TiMnP in Pnma, double counting: fixed, bands: pbesol, kelvin: 600 by PBEsol+DMFT at 600 K with a fixed double counting => magnetic ions' share of the states at the poorer edge of the gap by DMFT, taken as 0 if there is no gap or a wide band sets it 0.00 %